Within PBE+D3(BJ), a neutral tellurium vacancy (site 2 of 2) in Ga2TeSe in P3m1, no. 156 (32-atom supercell, elemental reference states) is found to have a defect formation energy of 2.28 eV.

Within DFT (LDA), the (1 0 0) facet of ε-Ag3Sn in Pmmn, no. 59 (4.8 Å thin film) is found to have a surface energy of 0.91 J/m2.

The (11-20) surface of SnGe in P3m1 (6.5 Å film, hydrogen-capped) was studied in DFT-PBEsol, where its ionization energy equals 4.66 eV.

Within DFT-PBE, the (0 0 1) facet of face-centered cubic gold (12.5 Å thin film) is found to have a calculated band gap of 0.00 eV. As measured, bulk Au (Fm-3m) has a band gap of 0 eV (a metal, no gap).

TaSbO5 in Pm, no. 6 was studied in DFT-PBEsol, where its calculated widest gap near the Fermi level equals 1.021 eV and its calculated gap between filled and empty levels equals 1.021 eV.

Within WC, tetragonal lanthanum oxychloride in P4/nmm, no. 129 is found to have a calculated band gap of 4.11 eV.

fluorite-type CoSi2 in Fm-3m was studied in DFT (r2SCAN), where its density of states within about 0.2 eV of the Fermi level equals 0.322 states/eV per atom and its mean Fermi velocity equals 7.852 10⁵ m/s.

The (11-20) surface of RbYS2 in R-3m (8.2 Å film) was studied in LAK, where its ionization energy equals 4.80 eV.